Relaxed structures from a DFT study of F on C's site at the threading edge (a-type) dislocation in SiC (P63mc)

They can include metastable forms and reference structures, such as a clean host or a free molecule. Learned potentials proposed many of the starting structures, and made any amorphous part.

The defect in the perfect supercell (C239FSi240, charge +2, net moment 1 μB), relaxed in r2SCAN:
480
Lattice="15.3883 -15.992 0 15.3883 15.992 0 0 0 10.0766" pbc="T T T"
Si 13.841 -13.319 0.003
Si 16.928 -13.073 0.029
Si 7.697 -8.002 0
Si 6.165 -5.346 0.004
Si 9.237 -5.334 0
Si 24.617 -5.334 0
Si 4.647 -2.705 0.01
Si 7.706 -2.674 0.003
Si 10.776 -2.666 0
Si 23.078 -2.666 0
Si 26.149 -2.674 0.003
Si 6.182 -0.013 0.009
Si 9.241 -0.003 0.002
Si 12.313 0 0
Si 15.389 0 -0.001
Si 18.465 0.001 -0.001
Si 21.541 0 0
Si 24.614 -0.003 0.002
Si 27.673 -0.013 0.009
Si 4.625 2.674 0.004
Si 7.699 2.667 0
Si 10.774 2.664 0
Si 13.85 2.663 0
Si 16.927 2.663 0
Si 20.004 2.663 0
Si 23.08 2.664 0
Si 26.155 2.667 0
Si 12.311 5.327 0
Si 15.388 5.325 0.001
Si 18.466 5.325 0.001
Si 21.544 5.327 0
Si 10.769 7.99 0
Si 13.847 7.987 0.002
Si 16.927 7.985 0.002
Si 20.007 7.987 0.002
Si 12.301 10.646 0.004
Si 15.385 10.642 0.005
Si 18.469 10.642 0.005
Si 13.819 13.287 0.01
Si 16.927 13.288 0.015
Si 3.278 -0.165 0.118
Si 30.581 -0.162 0.117
C 16.928 -13.347 1.848
C 13.849 -13.326 1.882
C 12.311 -10.66 1.883
C 15.384 -10.655 1.874
C 18.47 -10.654 1.874
C 7.695 -7.999 1.889
C 10.772 -7.996 1.886
C 13.848 -7.992 1.882
C 16.927 -7.991 1.88
C 20.007 -7.992 1.882
C 6.157 -5.337 1.891
C 9.234 -5.333 1.889
C 12.31 -5.329 1.886
C 15.388 -5.327 1.884
C 18.466 -5.327 1.884
C 21.544 -5.329 1.886
C 24.621 -5.332 1.889
C 4.62 -2.676 1.896
C 7.695 -2.668 1.892
C 10.772 -2.665 1.889
C 13.849 -2.664 1.887
C 16.927 -2.663 1.886
C 20.005 -2.664 1.887
C 23.082 -2.665 1.889
C 26.159 -2.668 1.892
C 3.084 -0.017 1.929
C 6.157 -0.004 1.894
C 9.233 -0.001 1.889
C 12.31 0 1.888
C 15.388 0 1.888
C 18.466 0 1.888
C 21.544 0 1.888
C 24.621 -0.001 1.889
C 27.697 -0.004 1.894
C 4.617 2.666 1.882
C 7.693 2.665 1.887
C 10.771 2.664 1.888
C 13.849 2.664 1.888
C 16.927 2.664 1.888
C 20.006 2.664 1.888
C 23.084 2.664 1.888
C 26.161 2.665 1.887
C 6.156 5.332 1.883
C 9.232 5.329 1.887
C 12.31 5.328 1.889
C 15.388 5.328 1.889
C 18.466 5.328 1.889
C 21.544 5.328 1.888
C 24.622 5.329 1.887
C 7.694 7.996 1.886
C 10.771 7.993 1.889
C 13.849 7.991 1.89
C 16.927 7.991 1.89
C 20.006 7.991 1.89
C 12.308 10.655 1.891
C 15.387 10.654 1.892
C 18.467 10.654 1.892
C 13.846 13.316 1.896
C 16.927 13.316 1.895
C 15.381 15.975 1.931
Si 15.371 -14.213 2.509
Si 13.843 -11.54 2.514
Si 16.927 -11.516 2.501
Si 9.233 -8.886 2.519
Si 12.309 -8.879 2.516
Si 15.386 -8.867 2.512
Si 18.468 -8.867 2.512
Si 21.546 -8.879 2.516
Si 7.699 -6.226 2.522
Si 10.774 -6.219 2.518
Si 13.849 -6.211 2.516
Si 16.927 -6.208 2.515
Si 20.005 -6.211 2.516
Si 23.081 -6.218 2.519
Si 6.168 -3.568 2.526
Si 9.239 -3.558 2.522
Si 12.313 -3.552 2.519
Si 21.541 -3.552 2.519
Si 24.615 -3.558 2.522
Si 15.389 -3.549 2.517
Si 18.465 -3.549 2.517
Si 1.538 -0.918 2.536
Si 4.651 -0.914 2.547
Si 7.707 -0.894 2.525
Si 10.777 -0.89 2.521
Si 13.851 -0.887 2.519
Si 16.927 -0.886 2.519
Si 20.003 -0.887 2.519
Si 23.077 -0.889 2.521
Si 26.147 -0.894 2.525
Si 29.204 -0.914 2.547
Si 3.096 1.779 2.509
Si 6.166 1.777 2.521
Si 9.238 1.776 2.52
Si 12.313 1.776 2.52
Si 15.389 1.776 2.52
Si 18.465 1.776 2.52
Si 21.542 1.776 2.52
Si 24.616 1.776 2.52
Si 27.688 1.777 2.521
Si 7.698 4.444 2.518
Si 10.773 4.441 2.52
Si 13.85 4.439 2.52
Si 16.927 4.439 2.52
Si 20.005 4.439 2.52
Si 23.081 4.441 2.52
Si 26.156 4.444 2.518
Si 4.623 4.452 2.514
Si 9.233 7.106 2.519
Si 12.309 7.103 2.521
Si 15.388 7.101 2.522
Si 18.467 7.101 2.522
Si 21.545 7.103 2.521
Si 10.767 9.766 2.522
Si 13.846 9.762 2.523
Si 16.927 9.761 2.524
Si 20.009 9.762 2.523
Si 12.298 12.424 2.526
Si 15.383 12.42 2.528
Si 18.471 12.42 2.528
C 15.39 -14.213 4.397
C 13.85 -11.548 4.407
C 16.927 -11.534 4.383
C 9.234 -8.886 4.413
C 12.311 -8.883 4.41
C 15.388 -8.877 4.404
C 18.467 -8.877 4.404
C 21.543 -8.883 4.41
C 7.696 -6.222 4.415
C 10.772 -6.219 4.413
C 13.849 -6.215 4.41
C 16.927 -6.214 4.409
C 20.005 -6.215 4.41
C 23.082 -6.219 4.413
C 6.157 -3.558 4.419
C 9.234 -3.555 4.415
C 12.31 -3.552 4.413
C 15.388 -3.551 4.412
C 18.466 -3.551 4.412
C 21.544 -3.552 4.413
C 24.621 -3.555 4.415
C 1.539 -0.896 4.421
C 4.624 -0.896 4.431
C 7.695 -0.89 4.418
C 10.771 -0.889 4.415
C 13.849 -0.887 4.413
C 16.927 -0.887 4.413
C 20.005 -0.887 4.413
C 23.083 -0.888 4.415
C 26.16 -0.89 4.418
C 29.231 -0.895 4.432
C 3.076 1.779 4.397
C 6.154 1.775 4.414
C 9.232 1.776 4.414
C 12.31 1.777 4.414
C 15.388 1.777 4.414
C 18.466 1.777 4.414
C 21.544 1.777 4.414
C 24.622 1.776 4.414
C 27.7 1.775 4.414
C 4.616 4.444 4.407
C 7.693 4.442 4.412
C 10.771 4.441 4.414
C 13.849 4.441 4.414
C 16.927 4.441 4.415
C 20.005 4.441 4.414
C 23.083 4.441 4.414
C 26.161 4.442 4.412
C 9.232 7.107 4.413
C 12.31 7.105 4.415
C 15.388 7.105 4.416
C 18.466 7.105 4.416
C 21.545 7.105 4.415
C 10.77 9.77 4.415
C 13.849 9.769 4.417
C 16.927 9.769 4.418
C 20.006 9.769 4.417
C 12.309 12.434 4.419
C 15.387 12.434 4.421
C 18.467 12.434 4.421
Si 13.841 -13.321 5.027
Si 16.927 -13.298 4.981
Si 12.304 -10.656 5.032
Si 15.382 -10.645 5.02
Si 18.473 -10.645 5.02
Si 10.77 -7.994 5.036
Si 13.846 -7.987 5.032
Si 16.927 -7.984 5.03
Si 20.009 -7.986 5.032
Si 6.158 -5.34 5.041
Si 9.234 -5.333 5.039
Si 12.31 -5.327 5.036
Si 15.388 -5.324 5.034
Si 18.467 -5.324 5.034
Si 21.544 -5.327 5.036
Si 24.62 -5.333 5.039
Si 4.622 -2.681 5.046
Si 7.699 -2.67 5.041
Si 10.774 -2.665 5.038
Si 13.85 -2.662 5.037
Si 16.927 -2.662 5.036
Si 20.004 -2.662 5.037
Si 23.08 -2.665 5.038
Si 26.155 -2.67 5.041
Si 3.085 -0.005 5.013
Si 6.168 0.001 5.044
Si 9.239 0 5.039
Si 12.313 0.001 5.038
Si 15.389 0.001 5.037
Si 18.465 0.001 5.037
Si 21.541 0.001 5.038
Si 24.616 0 5.039
Si 27.686 0.001 5.044
Si 4.625 2.671 5.027
Si 7.701 2.668 5.036
Si 10.775 2.665 5.038
Si 13.851 2.664 5.038
Si 16.927 2.664 5.038
Si 20.004 2.664 5.038
Si 23.079 2.665 5.038
Si 26.153 2.668 5.036
Si 6.162 5.336 5.033
Si 9.237 5.331 5.037
Si 12.312 5.328 5.038
Si 15.389 5.326 5.039
Si 18.466 5.326 5.039
Si 21.542 5.328 5.038
Si 24.618 5.331 5.037
Si 7.696 7.998 5.036
Si 10.772 7.993 5.038
Si 13.849 7.989 5.04
Si 16.927 7.987 5.04
Si 20.005 7.989 5.04
Si 23.082 7.992 5.038
Si 15.387 10.648 5.042
Si 18.467 10.648 5.042
Si 12.308 10.653 5.041
Si 13.844 13.311 5.046
Si 16.927 13.309 5.042
Si 15.381 15.988 5.013
C 13.851 -13.325 6.923
C 16.927 -13.283 6.868
C 12.311 -10.66 6.921
C 15.388 -10.648 6.911
C 18.466 -10.648 6.91
C 7.695 -7.998 6.927
C 10.772 -7.995 6.924
C 13.849 -7.989 6.92
C 16.927 -7.988 6.918
C 20.006 -7.989 6.92
C 6.156 -5.333 6.929
C 9.233 -5.331 6.927
C 12.31 -5.328 6.924
C 15.388 -5.326 6.922
C 18.466 -5.326 6.922
C 21.544 -5.328 6.924
C 24.621 -5.331 6.927
C 4.614 -2.666 6.933
C 7.693 -2.666 6.93
C 10.771 -2.665 6.927
C 13.849 -2.663 6.925
C 16.927 -2.663 6.925
C 20.005 -2.663 6.925
C 23.083 -2.665 6.927
C 26.161 -2.666 6.93
C 0.007 0.009 6.934
C 3.072 0.008 6.933
C 6.152 0 6.934
C 9.231 0 6.928
C 12.309 0 6.926
C 15.388 0 6.926
C 18.466 0.001 6.926
C 21.545 0 6.926
C 24.623 0 6.928
C 27.703 0.001 6.934
C 4.615 2.667 6.924
C 7.693 2.665 6.926
C 10.771 2.664 6.926
C 13.849 2.664 6.927
C 16.927 2.664 6.927
C 20.006 2.664 6.927
C 23.084 2.664 6.926
C 26.161 2.665 6.926
C 6.155 5.332 6.921
C 9.232 5.33 6.925
C 12.31 5.329 6.927
C 15.388 5.328 6.927
C 18.466 5.328 6.927
C 21.544 5.329 6.927
C 24.622 5.33 6.925
C 7.694 7.997 6.924
C 10.771 7.994 6.927
C 13.849 7.993 6.928
C 16.927 7.992 6.929
C 20.005 7.993 6.928
C 12.31 10.659 6.929
C 15.388 10.657 6.931
C 18.466 10.657 6.931
C 13.852 13.327 6.934
C 16.927 13.323 6.934
Si 1.54 0.94 7.311
Si 15.375 -12.411 7.523
Si 18.48 -12.411 7.523
Si 13.841 -9.759 7.545
Si 16.927 -9.754 7.543
Si 20.013 -9.758 7.545
Si 12.302 -12.432 7.553
Si 10.767 -9.77 7.554
Si 9.232 -7.108 7.557
Si 12.307 -7.101 7.554
Si 15.386 -7.097 7.551
Si 18.468 -7.097 7.551
Si 21.547 -7.101 7.554
Si 4.619 -4.455 7.56
Si 7.697 -4.447 7.559
Si 10.772 -4.441 7.557
Si 13.849 -4.438 7.555
Si 16.927 -4.436 7.555
Si 20.006 -4.437 7.555
Si 23.082 -4.441 7.557
Si 26.158 -4.447 7.559
Si 3.077 -1.792 7.551
Si 6.161 -1.783 7.559
Si 9.236 -1.778 7.559
Si 12.312 -1.776 7.558
Si 15.388 -1.775 7.557
Si 18.466 -1.775 7.557
Si 21.542 -1.776 7.558
Si 24.618 -1.778 7.559
Si 27.693 -1.782 7.56
Si 4.625 0.894 7.552
Si 7.701 0.89 7.558
Si 10.775 0.889 7.558
Si 13.851 0.888 7.558
Si 16.927 0.888 7.558
Si 20.004 0.888 7.558
Si 23.079 0.889 7.558
Si 26.154 0.89 7.558
Si 29.229 0.894 7.552
Si 6.165 3.56 7.553
Si 9.238 3.555 7.557
Si 12.313 3.552 7.558
Si 15.389 3.551 7.558
Si 18.465 3.551 7.558
Si 21.542 3.552 7.558
Si 24.617 3.555 7.557
Si 7.699 6.222 7.554
Si 10.774 6.217 7.558
Si 13.85 6.214 7.559
Si 16.927 6.212 7.559
Si 20.004 6.214 7.559
Si 23.081 6.217 7.558
Si 9.234 8.884 7.557
Si 12.31 8.878 7.559
Si 15.388 8.874 7.56
Si 18.466 8.873 7.56
Si 21.544 8.878 7.559
Si 13.847 11.538 7.56
Si 16.927 11.532 7.562
Si 15.389 14.201 7.552
F 1.551 1.278 9.095
C 12.316 -12.441 9.448
C 15.376 -12.415 9.429
C 18.479 -12.413 9.429
C 10.772 -9.774 9.449
C 13.841 -9.761 9.441
C 16.927 -9.762 9.441
C 20.014 -9.761 9.441
C 12.308 -7.103 9.448
C 15.387 -7.102 9.446
C 18.468 -7.102 9.446
C 21.547 -7.103 9.448
C 13.848 -4.44 9.45
C 16.927 -4.439 9.449
C 20.006 -4.44 9.45
C 3.078 -1.818 9.449
C 6.151 3.551 9.448
C 7.694 6.218 9.449
C 15.387 14.174 9.45
C 9.233 -7.109 9.452
C 4.62 -4.46 9.455
C 7.695 -4.446 9.454
C 10.771 -4.441 9.452
C 23.084 -4.441 9.452
C 26.16 -4.446 9.454
C 6.156 -1.783 9.456
C 9.232 -1.778 9.454
C 12.31 -1.776 9.452
C 15.388 -1.776 9.451
C 18.466 -1.776 9.451
C 21.544 -1.776 9.452
C 24.622 -1.777 9.454
C 27.699 -1.782 9.456
C 4.601 0.886 9.456
C 7.693 0.889 9.453
C 10.77 0.888 9.453
C 13.848 0.888 9.452
C 16.927 0.888 9.452
C 20.006 0.888 9.452
C 23.084 0.888 9.453
C 26.161 0.889 9.453
C 29.253 0.886 9.456
C 9.231 3.552 9.451
C 12.309 3.552 9.452
C 15.388 3.551 9.453
C 18.466 3.551 9.453
C 21.545 3.552 9.452
C 24.624 3.552 9.451
C 10.771 6.216 9.452
C 13.849 6.215 9.453
C 16.927 6.214 9.454
C 20.006 6.215 9.453
C 23.084 6.216 9.452
C 9.233 8.883 9.452
C 12.309 8.877 9.454
C 15.388 8.876 9.455
C 18.466 8.876 9.455
C 21.545 8.877 9.453
C 13.846 11.532 9.455
C 16.927 11.535 9.457
Si 12.305 -10.656 10.072
Si 15.374 -10.614 10.066
Si 18.481 -10.613 10.066
Si 10.771 -7.994 10.074
Si 13.845 -7.98 10.071
Si 16.927 -7.976 10.069
Si 20.009 -7.98 10.071
Si 12.311 -5.326 10.074
Si 15.388 -5.322 10.073
Si 18.466 -5.322 10.073
Si 21.544 -5.326 10.074
Si 13.85 -2.662 10.075
Si 16.927 -2.661 10.074
Si 20.004 -2.662 10.075
Si 6.161 5.337 10.072
Si 9.235 5.33 10.075
Si 24.619 5.33 10.075
Si 7.695 7.998 10.074

The defect in the perfect supercell (C239FSi240, charge -1), relaxed in r2SCAN:
480
Lattice="15.3883 -15.992 0 15.3883 15.992 0 0 0 10.0766" pbc="T T T"
Si 13.883 -13.328 -0.001
Si 16.927 -13.016 0.025
Si 6.157 -5.35 0.002
Si 9.228 -5.33 0
Si 12.302 -5.318 -0.001
Si 21.552 -5.318 -0.001
Si 24.626 -5.33 0
Si 4.618 -2.705 0.006
Si 7.678 -2.665 0.002
Si 10.758 -2.66 0.001
Si 13.842 -2.658 0
Si 16.927 -2.658 -0.001
Si 20.012 -2.658 0
Si 23.096 -2.66 0.001
Si 26.176 -2.665 0.002
Si 6.08 -0.004 0.006
Si 9.199 0 0.001
Si 12.295 0.001 0
Si 15.383 0.001 0
Si 18.471 0.001 0
Si 21.559 0.001 0
Si 24.655 0 0.001
Si 27.774 -0.004 0.005
Si 4.583 2.664 -0.001
Si 7.671 2.661 -0.001
Si 10.757 2.661 0
Si 13.842 2.66 0
Si 16.927 2.66 0
Si 20.012 2.66 0
Si 23.098 2.661 0
Si 26.183 2.661 -0.001
Si 9.224 5.324 0
Si 12.303 5.32 0
Si 15.385 5.319 0.001
Si 18.469 5.319 0.001
Si 21.551 5.32 0
Si 24.63 5.324 -0.001
Si 10.767 7.986 0
Si 13.844 7.978 0.001
Si 16.927 7.976 0.001
Si 20.01 7.978 0.001
Si 23.087 7.986 0
Si 12.308 10.642 0.002
Si 15.383 10.627 0.002
Si 18.471 10.627 0.002
Si 13.848 13.287 0.006
Si 0.158 -0.157 0.066
Si 2.92 -0.157 0.066
C 13.854 -13.319 1.875
C 16.927 -13.315 1.853
C 12.316 -10.657 1.885
C 15.385 -10.634 1.884
C 18.469 -10.634 1.884
C 10.773 -7.994 1.888
C 13.847 -7.98 1.887
C 16.927 -7.976 1.886
C 20.007 -7.98 1.887
C 23.081 -7.994 1.888
C 6.157 -5.344 1.891
C 9.23 -5.331 1.889
C 12.306 -5.322 1.888
C 15.386 -5.317 1.887
C 18.468 -5.317 1.887
C 21.548 -5.322 1.888
C 24.624 -5.331 1.889
C 4.614 -2.684 1.893
C 7.686 -2.668 1.891
C 10.763 -2.662 1.889
C 13.844 -2.659 1.888
C 16.927 -2.657 1.888
C 20.01 -2.659 1.889
C 23.091 -2.662 1.889
C 26.169 -2.668 1.891
C 3.071 -0.029 1.93
C 6.136 -0.004 1.891
C 9.217 -0.001 1.89
C 12.301 0.001 1.889
C 15.385 0.002 1.889
C 18.469 0.002 1.889
C 21.553 0.001 1.889
C 24.637 -0.001 1.89
C 27.718 -0.004 1.891
C 4.612 2.673 1.875
C 7.681 2.664 1.889
C 10.761 2.662 1.889
C 13.844 2.661 1.889
C 16.927 2.661 1.889
C 20.01 2.661 1.889
C 23.093 2.662 1.889
C 26.173 2.664 1.889
C 6.15 5.335 1.885
C 9.225 5.327 1.889
C 12.304 5.323 1.889
C 15.386 5.321 1.889
C 18.468 5.321 1.889
C 21.55 5.322 1.889
C 24.629 5.327 1.889
C 10.768 7.989 1.889
C 13.846 7.981 1.89
C 16.927 7.979 1.89
C 20.009 7.981 1.89
C 23.087 7.989 1.889
C 12.309 10.648 1.891
C 15.386 10.639 1.891
C 18.468 10.639 1.891
C 13.852 13.308 1.893
C 16.927 13.293 1.882
C 15.395 15.963 1.93
Si 15.381 -14.224 2.499
Si 13.856 -11.546 2.517
Si 16.927 -11.521 2.524
Si 9.238 -8.888 2.52
Si 12.314 -8.88 2.518
Si 15.388 -8.864 2.522
Si 18.466 -8.864 2.522
Si 21.54 -8.88 2.518
Si 7.695 -6.226 2.522
Si 10.77 -6.216 2.52
Si 13.847 -6.206 2.519
Si 16.927 -6.203 2.519
Si 20.008 -6.206 2.519
Si 23.084 -6.216 2.52
Si 6.15 -3.564 2.526
Si 9.224 -3.553 2.521
Si 24.63 -3.553 2.521
Si 12.303 -3.546 2.52
Si 15.386 -3.543 2.519
Si 18.469 -3.543 2.519
Si 21.551 -3.546 2.52
Si 1.539 -0.925 2.55
Si 4.61 -0.904 2.542
Si 7.675 -0.889 2.523
Si 10.758 -0.886 2.521
Si 13.842 -0.884 2.52
Si 16.927 -0.883 2.52
Si 20.012 -0.884 2.52
Si 23.096 -0.886 2.521
Si 26.18 -0.889 2.523
Si 29.244 -0.904 2.541
Si 3.085 1.768 2.499
Si 6.139 1.774 2.521
Si 9.218 1.776 2.521
Si 12.301 1.776 2.52
Si 15.385 1.777 2.52
Si 18.469 1.777 2.52
Si 21.553 1.776 2.52
Si 24.636 1.776 2.521
Si 27.715 1.774 2.521
Si 4.609 4.446 2.517
Si 7.684 4.44 2.519
Si 10.763 4.438 2.52
Si 13.844 4.437 2.52
Si 16.927 4.437 2.52
Si 20.01 4.437 2.52
Si 23.091 4.438 2.52
Si 26.17 4.44 2.519
Si 9.228 7.104 2.52
Si 12.306 7.099 2.521
Si 15.386 7.097 2.521
Si 18.468 7.097 2.521
Si 21.549 7.099 2.521
Si 10.771 9.766 2.522
Si 13.847 9.759 2.522
Si 16.927 9.757 2.522
Si 20.007 9.759 2.522
Si 12.316 12.428 2.526
Si 15.389 12.418 2.525
Si 18.465 12.418 2.525
C 15.363 -14.202 4.368
C 13.853 -11.543 4.412
C 16.927 -11.543 4.394
C 9.238 -8.888 4.414
C 12.313 -8.879 4.412
C 15.389 -8.867 4.412
C 18.465 -8.868 4.412
C 21.541 -8.879 4.413
C 7.696 -6.226 4.416
C 10.771 -6.216 4.414
C 13.848 -6.206 4.413
C 16.927 -6.203 4.412
C 20.006 -6.206 4.413
C 23.083 -6.216 4.414
C 6.153 -3.565 4.418
C 9.228 -3.554 4.416
C 24.626 -3.554 4.416
C 12.306 -3.546 4.415
C 15.386 -3.542 4.414
C 18.468 -3.542 4.414
C 21.548 -3.546 4.415
C 1.539 -0.953 4.405
C 4.606 -0.9 4.42
C 7.681 -0.889 4.419
C 10.762 -0.885 4.416
C 13.844 -0.883 4.415
C 16.927 -0.882 4.414
C 20.01 -0.883 4.415
C 23.092 -0.885 4.416
C 26.173 -0.889 4.419
C 29.248 -0.9 4.42
C 3.103 1.79 4.368
C 6.148 1.774 4.416
C 9.224 1.776 4.415
C 12.304 1.777 4.415
C 15.386 1.778 4.415
C 18.468 1.778 4.415
C 21.55 1.777 4.415
C 24.63 1.776 4.415
C 27.706 1.774 4.416
C 4.612 4.449 4.412
C 7.686 4.441 4.414
C 10.764 4.439 4.415
C 13.845 4.438 4.415
C 16.927 4.437 4.415
C 20.009 4.438 4.415
C 23.09 4.439 4.415
C 26.168 4.441 4.414
C 9.227 7.104 4.414
C 12.305 7.099 4.415
C 15.386 7.097 4.415
C 18.468 7.097 4.415
C 21.549 7.099 4.415
C 10.769 9.765 4.416
C 13.845 9.757 4.416
C 16.927 9.757 4.417
C 20.009 9.757 4.416
C 12.312 12.427 4.418
C 15.386 12.414 4.418
C 18.469 12.414 4.418
Si 16.927 -13.382 5.021
Si 13.86 -13.328 5.029
Si 12.319 -10.659 5.036
Si 15.397 -10.656 5.027
Si 18.457 -10.656 5.027
Si 7.698 -8.002 5.039
Si 10.775 -7.994 5.037
Si 13.85 -7.985 5.035
Si 16.927 -7.982 5.035
Si 20.004 -7.985 5.035
Si 23.08 -7.995 5.037
Si 6.155 -5.338 5.04
Si 9.23 -5.331 5.039
Si 12.307 -5.323 5.037
Si 15.387 -5.319 5.037
Si 18.467 -5.319 5.037
Si 21.547 -5.323 5.037
Si 24.624 -5.331 5.039
Si 4.609 -2.668 5.041
Si 7.683 -2.667 5.04
Si 10.763 -2.662 5.039
Si 13.844 -2.659 5.038
Si 16.927 -2.658 5.038
Si 20.01 -2.659 5.038
Si 23.091 -2.662 5.039
Si 26.171 -2.667 5.04
Si 0.064 0.02 5.047
Si 3.013 0.02 5.047
Si 6.127 -0.006 5.046
Si 9.216 -0.001 5.041
Si 12.301 0.002 5.039
Si 15.385 0.003 5.038
Si 18.469 0.003 5.038
Si 21.553 0.002 5.039
Si 24.638 -0.001 5.041
Si 27.727 -0.006 5.046
Si 4.605 2.664 5.03
Si 7.681 2.661 5.039
Si 10.761 2.662 5.039
Si 13.844 2.663 5.039
Si 16.927 2.663 5.039
Si 20.011 2.663 5.039
Si 23.093 2.662 5.039
Si 26.173 2.661 5.039
Si 6.146 5.333 5.036
Si 9.224 5.327 5.038
Si 12.304 5.324 5.039
Si 15.386 5.324 5.039
Si 18.468 5.324 5.039
Si 21.55 5.324 5.039
Si 24.63 5.327 5.038
Si 10.767 7.99 5.039
Si 13.846 7.985 5.039
Si 16.927 7.985 5.04
Si 20.009 7.985 5.039
Si 15.385 10.646 5.041
Si 18.469 10.646 5.041
Si 12.31 10.654 5.04
Si 13.857 13.324 5.041
Si 16.927 13.3 5.042
C 13.868 -13.328 6.93
C 16.927 -13.232 6.9
C 12.316 -10.658 6.925
C 15.385 -10.63 6.916
C 18.469 -10.63 6.916
C 10.773 -7.994 6.927
C 13.846 -7.976 6.923
C 16.927 -7.974 6.923
C 20.008 -7.977 6.923
C 23.081 -7.994 6.927
C 6.158 -5.346 6.928
C 9.23 -5.332 6.928
C 12.306 -5.321 6.926
C 15.386 -5.316 6.925
C 18.468 -5.316 6.925
C 21.548 -5.321 6.926
C 24.624 -5.332 6.928
C 4.615 -2.69 6.928
C 7.685 -2.668 6.93
C 10.763 -2.661 6.928
C 13.844 -2.658 6.927
C 16.927 -2.657 6.926
C 20.01 -2.658 6.927
C 23.091 -2.661 6.928
C 26.169 -2.668 6.93
C 3.123 -0.052 6.943
C 6.138 0.001 6.94
C 9.219 0.001 6.931
C 12.302 0.002 6.928
C 15.385 0.002 6.927
C 18.469 0.002 6.927
C 21.553 0.002 6.928
C 24.635 0.001 6.931
C 27.716 0.001 6.94
Si 1.539 0.901 6.87
C 4.597 2.664 6.93
C 7.682 2.664 6.927
C 10.762 2.662 6.928
C 13.844 2.662 6.928
C 16.927 2.661 6.927
C 20.01 2.662 6.928
C 23.092 2.662 6.928
C 26.172 2.664 6.927
C 6.15 5.334 6.925
C 9.226 5.327 6.926
C 12.305 5.322 6.927
C 15.386 5.321 6.928
C 18.468 5.321 6.928
C 21.549 5.322 6.927
C 24.628 5.327 6.926
C 10.768 7.988 6.927
C 13.846 7.981 6.928
C 16.927 7.979 6.928
C 20.008 7.981 6.928
C 23.086 7.988 6.927
C 12.308 10.646 6.928
C 15.386 10.639 6.928
C 18.468 10.639 6.928
C 13.851 13.302 6.928
C 16.927 13.3 6.931
C 15.343 15.94 6.943
Si 15.397 -12.402 7.548
Si 18.457 -12.402 7.548
Si 13.848 -9.753 7.548
Si 16.927 -9.753 7.549
Si 20.006 -9.753 7.548
Si 12.328 -12.441 7.554
Si 10.778 -9.774 7.556
Si 9.233 -7.109 7.558
Si 12.307 -7.097 7.556
Si 15.386 -7.092 7.555
Si 18.468 -7.092 7.555
Si 21.547 -7.097 7.556
Si 4.617 -4.46 7.559
Si 7.688 -4.445 7.559
Si 10.765 -4.437 7.558
Si 13.845 -4.434 7.557
Si 16.927 -4.432 7.556
Si 20.009 -4.434 7.557
Si 23.089 -4.437 7.558
Si 26.166 -4.445 7.559
Si 3.078 -1.804 7.567
Si 6.136 -1.78 7.561
Si 9.219 -1.776 7.559
Si 12.301 -1.774 7.558
Si 15.385 -1.773 7.558
Si 18.469 -1.773 7.558
Si 21.553 -1.774 7.558
Si 24.635 -1.776 7.559
Si 27.718 -1.78 7.561
Si 4.58 0.877 7.583
Si 7.67 0.886 7.56
Si 10.756 0.886 7.559
Si 13.842 0.887 7.558
Si 16.927 0.887 7.558
Si 20.012 0.887 7.558
Si 23.098 0.886 7.559
Si 26.184 0.886 7.56
Si 29.274 0.877 7.583
Si 9.218 3.549 7.558
Si 12.301 3.547 7.558
Si 15.385 3.547 7.559
Si 18.469 3.547 7.559
Si 21.553 3.547 7.558
Si 24.636 3.549 7.558
Si 6.138 3.551 7.554
Si 7.688 6.218 7.556
Si 10.765 6.212 7.558
Si 13.845 6.208 7.559
Si 16.927 6.207 7.559
Si 20.009 6.208 7.559
Si 23.089 6.212 7.558
Si 9.233 8.883 7.558
Si 12.307 8.873 7.559
Si 15.387 8.867 7.559
Si 18.468 8.867 7.559
Si 21.547 8.873 7.559
Si 13.849 11.532 7.559
Si 16.927 11.525 7.559
Si 15.388 14.188 7.566
F 16.926 -14.378 9.226
C 12.33 -12.443 9.448
C 13.831 -9.729 9.444
C 16.927 -9.731 9.448
C 20.023 -9.729 9.444
C 15.384 -7.086 9.45
C 18.47 -7.086 9.45
C 6.135 3.549 9.448
C 15.357 -12.332 9.451
C 18.496 -12.332 9.451
C 10.775 -9.773 9.451
C 9.232 -7.109 9.453
C 12.301 -7.089 9.451
C 21.552 -7.089 9.451
C 4.623 -4.48 9.455
C 7.688 -4.446 9.455
C 10.763 -4.435 9.453
C 13.844 -4.432 9.452
C 16.927 -4.431 9.451
C 20.01 -4.432 9.452
C 23.091 -4.435 9.453
C 26.166 -4.446 9.455
C 3.079 -1.882 9.452
C 6.135 -1.785 9.457
C 9.218 -1.776 9.454
C 12.301 -1.774 9.453
C 15.385 -1.773 9.453
C 18.469 -1.773 9.453
C 21.553 -1.774 9.453
C 24.636 -1.776 9.454
C 27.719 -1.785 9.457
C 4.484 0.87 9.476
C 7.647 0.884 9.456
C 10.75 0.885 9.454
C 13.84 0.885 9.453
C 16.927 0.885 9.453
C 20.014 0.885 9.453
C 23.104 0.885 9.454
C 26.207 0.884 9.456
C 29.371 0.871 9.476
C 9.218 3.547 9.453
C 12.301 3.545 9.453
C 15.385 3.543 9.453
C 18.469 3.543 9.453
C 21.553 3.545 9.453
C 24.636 3.547 9.453
C 7.69 6.219 9.451
C 10.765 6.209 9.453
C 13.844 6.202 9.453
C 16.927 6.201 9.454
C 20.01 6.202 9.453
C 23.089 6.209 9.453
C 9.234 8.883 9.453
C 12.305 8.866 9.454
C 15.384 8.854 9.454
C 18.47 8.854 9.454
C 21.549 8.866 9.454
C 13.843 11.512 9.455
C 16.927 11.485 9.452
C 15.387 14.11 9.452
Si 12.318 -10.66 10.072
Si 15.364 -10.584 10.075
Si 18.49 -10.585 10.075
Si 10.772 -7.994 10.075
Si 13.839 -7.967 10.074
Si 16.927 -7.965 10.073
Si 20.015 -7.968 10.074
Si 15.385 -5.315 10.075
Si 18.469 -5.315 10.075
Si 6.148 5.332 10.072
Si 7.694 7.998 10.075
Si 16.927 13.247 10.074
